Q: What does RPBE ΔSCF on r2SCAN+rVV10 geometries give for a C atom (bonded to 3 H and C) of intact adsorbed (1,5-cyclooctadiene)(ethylcyclopentadienyl)iridium on (111) surface of iridium with 25% of its fcc hollows occupied by oxygen in a 2×2 superstructure (adsorption density 0.98 nm⁻²) (remark: not checked against measurements; the hole is probably overscreened in this small cell)?
A: The core-level C 1s binding-energy shift (relative to C bonded to 3 H and C in gaseous Ir(EtCp)(cod), after adding the adsorbate-free surface's work function) is 0.23 eV.

Q: What does transition-state theory on rev-vdW-DF2//r2SCAN+rVV10 give for the ligand transfer F* + SiCl4 → Cl* + SiFCl3, which hands Cl to a top Sc atom (originally bonded to 6 F) on ScF3(100) at its sixfold site (1.62 nm² cell) (remark: r2SCAN+rVV10 missed its lab check on barriers; this method's largest rise lies between other states)?
A: The log10 of the rate per empty site in s⁻¹ for gas-phase reactant at 1 Torr crossing the barrier at 150 °C is 1.6, the log10 of the rate per empty site in s⁻¹ for gas-phase reactant at 1 Torr crossing the barrier at 250 °C is 1.4, the log10 of the rate per empty site in s⁻¹ for gas-phase reactant at 1 Torr crossing the barrier at 350 °C is 1.3, the base-10 logarithm of the forward rate constant in s⁻¹ at 150 °C, with the adsorbed state as the initial state is 7.6, the base-10 logarithm of the forward rate constant in s⁻¹ at 250 °C, with the adsorbed state as the initial state is 8.4 and the base-10 logarithm of the forward rate constant in s⁻¹ at 350 °C, with the adsorbed state as the initial state is 8.9.

Q: What does RPBE-D3(0) on r2SCAN+rVV10 geometries give for single N atom on free-standing 1L h-BN with a single B vacancy rimmed by 3 substitutional O atoms (where the atom lands)?
A: The total spin magnetic moment is 3 Bohr magnetons.

Task: estimate the rev-vdW-DF2//r2SCAN+rVV10 result for the etch step (*O)3SiCl + HF(g) + H2O(g) → (*O)2SiClF + *OH + H2O(g) (HF breaking the Si-O back bond, with H2O as the proton's relay) on SiO2(101) (α-cristobalite, 4.9 Cl/nm²) (computational cell spanning 1.63 nm² in the surface plane) (remark: r2SCAN+rVV10 missed its lab check on barriers; a better way to the gas may need less).
Answer: overall activation barrier including desorption (largest uphill energy difference from any state to a later one) 1.36 eV

Q: What does DFT-r2SCAN give for amorphous SrTiO3 with one added Zn atom (for q = 0, averaged over cells with only the lowest-energy site of each counted) (remark: this method missed its lab check; a learned potential made the glass)?
A: The shortest interatomic distance from Zn is 2.08 Å.

Task: estimate the DFT-r2SCAN result for MgZnO2 (Pmc21) with Si on 6.25% of the Mg sites (1.3×10²¹ cm⁻³) (ordered alloy, periodic array of neutral dopants, at the undoped r2SCAN lattice) (remark: not checked against measurements).
Answer: Δ_SOC(E_F − E_C) for the undoped host with rigid bands at the same electron concentration n -0.001 eV

Task: estimate the RPBE-D3//r2SCAN+rVV10 result for SiH(NMe2)3 adsorbed on bare wurtzite ZnO(10-10) (coverage 0.75 per nm², reacted: split into SiC6H18N3 (on O and Zn) and H (on Zn), 1 Si-H bond opened) (remark: not checked against measurements; other products may be lower).
Answer: ΔE_ads, reactive, from the gas phase (exothermic < 0) -2.69 eV

Q: What does rev-vdW-DF2 give for SiCl4 adsorbed on Si-terminated IrSi(011) (axes b < a < c) carrying 10.2 preadsorbed P per nm² (1.57 nm² of surface per periodic cell) (remark: this method missed its lab check on clean surfaces)?
A: The adsorption energy E_ads (negative = bound) is -0.35 eV and the shift in adsorption energy vs. the clean surface (positive if weaker) is 0.09 eV.

Q: What does DFT-r2SCAN give for a Zn atom (bonded to 4 O; 3.89 Å from the defect) at an O vacancy (charge +2; the missing O was bonded to 2 Ga and 2 Zn; nearest metals Ga at 2.2 Å, Zn at 2.4 Å, Zn at 2.5 Å, Ga at 2.6 Å and Ga at 3.2 Å) in amorphous Ga-Zn-O with Ga:Zn = 1:1 (remark: not checked against measurements; a learned potential made the glass; without the cell's charged background, about 0.2 eV higher per unit of positive charge; with the core hole its sign may differ)?
A: The Zn 1s binding energy shift without final-state effects, relative to the Zn average in the defect-free film is 0.42 eV and the Zn 1s binding energy shift without final-state effects, relative to the same atom in the absence of the defect is -0.03 eV.

Q: What does HSE06 on r2SCAN+rVV10 geometries give for Sn-doped polar orthorhombic ZrO2 (Pca2₁) with Sn on 6.25% of cation sites ((111) thin film, in-plane biaxial strain +2%, one Zr30Sn2O64 quasirandom supercell, homogeneous ferroelectric switching along the polar/spacer layer-exchange path) (remark: another path to the same state is lower)?
A: The calculated band gap E_g (at the transition state) is 5.80 eV.

Q: What does r2SCAN with a full core hole give for an O atom (neighbours Ga at 1.88 Å (which has 5 O), Ga at 2.01 Å (5 O), In at 2.23 Å (5 O), In at 2.65 Å (6 O)) in amorphous In-Ga-O with In:Ga = 1:5 (melt-quench model no. 5, without defects, 1 eV smearing, energy calibration from the experimental ZnO peak position) (remark: such values missed their lab check; a learned potential made the glass)?
A: The X-ray absorption onset E_onset at the O K edge (0.25 Mb criterion) is 531.98 eV, the O K-edge XAS centroid (528–548 eV) is 538.55 eV, the O K-edge XAS peak position (1st of 3 peaks) is 534.1 eV, the absorption peak position E_peak at the O K edge (peak 2 of 3) is 538.9 eV and the energy of the 3rd of 3 absorption maxima at the oxygen K edge is 541.2 eV.

Task: estimate the DFT-r2SCAN result for CuGaP2S6 monolayer, CuInP2S6 structure type (undistorted form, lattice and atoms fully relaxed) (remark: not checked against measurements).
Answer: relative energy with respect to the polar structure 250.54 meV per 10-atom cell